Calculations on Mg3Pt2Al (Fd-3m) with r2SCAN meta-GGA yield a permittivity at 633 nm (ε1) of -5.3 and a permittivity at 633 nm (ε2) of 20.

Calculations on SrCu5Au7 (Imm2) with r2SCAN meta-GGA yield a permittivity at 633 nm (ε1) of -10 and a permittivity at 633 nm (ε2) of 11.

With r2SCAN meta-GGA, we obtain for beta-MoB (Cmcm) a permittivity at 633 nm (ε1) of -8.5 and a permittivity at 633 nm (ε2) of 19.

Calculations on Ba<sub>2</sub>CaIr (#71) with r2SCAN+rVV10 yield a permittivity at 633 nm (ε1) of 1.8 and a permittivity at 633 nm (ε2) of 8.8.